Computed values

hydroxylated (001) surface of monoclinic HfO2 with 7.6 bridging OH groups per nm², surface O atom (bonded to H and 2 Hf, and to Zn of the adsorbate; 0.2 Å above the adsorbate-free surface's top heavy atom) beside the adsorbed product of the step O-H* + ZnEt2 → O-ZnEt* + C2H6, adsorbate coverage of 0.95 per nm² by PBEsol ΔSCF on r2SCAN+rVV10 geometries (remark: its lab check passed, but had no case like this; the product may have lower forms) → O 1s core ionization energy (relative to the vacuum level of the surface with no adsorbate, calibrated using one experimental peak) 536.97 eV, EB(O 1s) − EB(substrate O 1s) 1.56 eV